{"formula": "La2AgAlS5", "sg": "Cmc21", "xc": "r2SCAN", "elastic constant (C11) [GPa]": 147, "elastic constant (C12) [GPa]": 50.6, "elastic constant (C13) [GPa]": 49.9, "elastic constant (C22) [GPa]": 77.0, "elastic constant (C23) [GPa]": 48.8, "elastic constant (C33) [GPa]": 96.6}
{"formula": "orthorhombic indium oxyhydroxide (InO(OH))", "sg": "Pmn2_1", "xc": "r2SCAN", "elastic constant (C44) [GPa]": 101, "elastic constant (C55) [GPa]": 54.7, "elastic constant (C66) [GPa]": 56.6}